CuPd₂V in F222 by DFT (PBEsol) (remark: doubtful: the cell and its end members may not have kept one structure) => energy of mixing from VPd3 and VCu3 in the I4/mmm structure -36.53 meV/atom